DFT results

formula; symmetry; case; theory; remark; result
C; Fd3̄m, No. 227; Co at a substitutional site, charge 0, spin 1/2, about C2v symmetry, nucleus: C with 4 C at 1.53 to 1.55 Å, 3.84 Å from the atom with the most spin, mean of 4 alike; HSE06; -; "principal ¹³C hyperfine value (smallest in size) 6.51 MHz; principal ¹³C hyperfine value (middle in size) 6.73 MHz; principal ¹³C hyperfine value (largest in size) 9.86 MHz; core-polarization part of the isotropic ¹³C hyperfine coupling -0.87 MHz"
amorphous In2O3; -; "H atom (neighbours In at 1.88 Å (which has 4 O), In at 1.93 Å (5 O); nearest O at 2.67 and 2.71 Å) at an O vacancy holding one H (charge +1; as H on metal; the missing O was bonded to 4 In; nearest metals In at 1.9 Å, In at 2.2 Å, In at 2.2 Å, In at 2.7 Å and In at 3.4 Å)"; r²SCAN; "such values missed their lab check, which had only other elements; a learned potential made the glass"; "quadrupole coupling C_Q of ²H 0.055 MHz; field-gradient asymmetry η 0.28"
carbon on the nitrogen site near the Al₂O₃/GaN(0001) interface; -; 6.1 Å from the Al₂O₃/N-face GaN(0001̄) interface (interface 2), on the GaN side; TASK; "one site in one model; the same calculation in HSE06 missed its lab check"; transition level above valence band of GaN (0/-1) 0.44 eV
Ge₃N₄; P6₃/m, No. 176; isostructural with β-Si₃N₄, [0001] tensile strain under uniaxial stress conditions; PBEsol; -; "true tensile stress (at 1% tensile strain) 3.66 GPa; true tensile stress (at 2.5% tensile strain) 8.70 GPa; true tensile stress (at 5% tensile strain) 16.1 GPa; true tensile stress (at 7.5% tensile strain) 22.1 GPa; true tensile stress (at 10% tensile strain) 27.0 GPa; true tensile stress (at 12.5% tensile strain) 30.6 GPa"
gaseous CuC6H14PSe2, the monomer of Cu4(C6H14PSe2)4 (C6H14PSe2 has SMILES CC(C)P(=[Se])([Se-])C(C)C); -; from the crystal with space group P21/c, 4 formula units per primitive cell; rev-vdW-DF2; -; dipole moment 2.80 D
hydroxylated m-HfO₂(1̄11) (2.3 terminal OH nm⁻², 2.3 bridging OH nm⁻²); -; "reaction O-H* + O-SiH3* → (O)2SiH2* + H2 (later ligand exchange; following O-H* + SiH3(NiPr2) → O-SiH3* + HNiPr2; the grafted Si is bonded to two O of the surface), slab area 1.31 nm² per cell"; rev-vdW-DF2//r²SCAN+rVV10; not checked against measurements; "reaction energy (to the separated products) -0.12 eV; reaction energy (to the separated products, at the best site found) -0.55 eV; reaction energy (to the adsorbed products, before desorption) 0.06 eV"
regular Si-O bond near the interface of HfO2/nitrided SiO2 on Si(001); -; 1.4 Å into the amorphous SiO2 from interface 2, the first interface of SiO2 with HfO2, total charge 0, reaction: among the atoms of Si-O + a free H atom, a step that breaks Hf-O and Hf-O and forms Hf-O, Hf-O, Hf-O and O-H; r²SCAN; "one path at one site in one model; a more direct path may be much lower; the path may cross electronic states; may include a change elsewhere in the stack; only H's modes are counted; not checked against measurements"; "zero-point correction to the forward barrier (with hydrogen) 0.187 eV; zero-point correction to the forward barrier (with deuterium) 0.132 eV; zero-point correction to the reverse barrier (with hydrogen) -0.079 eV; zero-point correction to the reverse barrier (with deuterium) -0.056 eV; zero-point correction to the reaction energy (with hydrogen) 0.266 eV; zero-point correction to the reaction energy (with deuterium) 0.188 eV"
dissociation of adsorbed HCOOH into adsorbed HCOO and H on the Ir(111) surface precovered with 1.9 MeCp ligands per nm²; -; cell cross-section 1.61 nm^2; r²SCAN+rVV10//rev-vdW-DF2; the same calculation in rev-vdW-DF2 missed its lab check on clean surfaces' barriers; "activation barrier from the adsorbed reactant 0.18 eV; reverse activation barrier from the separately adsorbed products 0.98 eV"
clean (0001) surface of β-Si₃N₄; -; "F atom (bonded to C; F-C 1.39 Å; one of 3 alike) of intact adsorbed hexafluorobutadiene, coverage 0.67 × 10¹⁴ cm⁻²"; r²SCAN ΔSCF on r²SCAN+rVV10 geometries; "its lab check passed, but had no case like this; the surface is metastable, as it has a lower form; at best metastable, as a reacted form is lower"; core-level F 1s binding energy (from the vacuum level of the adsorbate-free surface, calibrated to one measured line) 692.11 eV
the reaction Al(C2H5)2F* → Al(C2H5)2* + F* on Al-terminated D023-ZrAl3(110); -; -; harmonic transition-state theory on RPBE//rev-vdW-DF2; a reactant or product has no intact minimum; "log10 of the forward rate constant in s⁻¹ (200 °C) 8.4; log10 of the forward rate constant in s⁻¹ (300 °C) 9.2; log10 of the forward rate constant in s⁻¹ (400 °C) 9.7; log10 of the reaction probability per collision from the gas (300 °C) -3.5"
initially bare rutile SnO2(110), after replacing 4.7 O per nm² by S; -; reaction O(surface) + 1/2 S2(g) → S(surface) + 1/2 O2(g), 1.29 nm^2 surface supercell; HSE06//r²SCAN+rVV10; "not checked against measurements; sensitive to the slab's thickness"; mean reaction energy (from zero up to this coverage) 1.13 eV
amorphous indium gallium oxide with an atomic In:Ga ratio of 1:5; -; O atom (bonded to 3 Ga at 1.86 to 1.91 Å), pristine, quenched model 6; LAK on r²SCAN geometries; "such values missed their lab check; a learned potential made the glass"; quadrupole coupling C_Q of ¹⁷O 6.84 MHz
W₅Si₃; I4/mcm, No. 140; W₅Si₃-type, (110)[11̄1] shear, other stress components relaxed; RPBE; -; "true shear stress (at 1.4% shear strain) 1.79 GPa; true shear stress (at 3.5% shear strain) 4.44 GPa; true shear stress (at 7% shear strain) 8.58 GPa; true shear stress (at 10.5% shear strain) 12.0 GPa; true shear stress (at 14% shear strain) 14.4 GPa; true shear stress (at 17.5% shear strain) 15.7 GPa"
wurtzite GaN; P63mc; B on Ga's site next to Mn on Ga's site, charge +2, spin 1, about Cs symmetry, nucleus: Ga with 4 N at 1.93 to 2.01 Å, 3.18 Å from the atom with the most spin, mean of 2 alike; HSE06; -; "quadrupole coupling eQVzz/h of ⁶⁹Ga 19.9 MHz; field-gradient asymmetry η 0.27; net spin on the atom (in its Voronoi cell) 0.009 electrons; net s spin on the atom (in its PAW sphere) 0.003 electrons; net p spin on the atom (in its PAW sphere) 0.007 electrons"
Ir(111)/double-layer graphene coincidence interface containing Mn; -; area per solute 0.83 nm², commensurate at 13:16 surface cells, twist angle of 13.9°, in-plane strains of -0.5% and -0.5% in the graphene; r²SCAN+rVV10; "the same calculation in r2SCAN missed its lab check; an idealized interface, with no sites tried inside the graphene"; "Rice-Wang change in the work of separation per solute atom (negative if embrittling) (solute on the Ir fracture surface) 0.00 eV; change in the work of separation per area (solute on the Ir fracture surface) 0.00 J/m²"
InP; F4̄3m, No. 216; Li in an interstitial site at the intrinsic (111) stacking fault, net charge +1, measured from its minimum-energy bulk position on whichever side of the polar fault is lower in energy; PBEsol on rescaled r²SCAN geometries (VASP); "not checked against measurements; uncertain by about 0.005 eV from the potential step across the fault"; "site energy (2.1 Å from the fault's middle towards the cation face, beside 3 P) 0.157 eV; site energy (5.6 Å from the fault's middle towards the cation face, beside 4 P) -0.002 eV"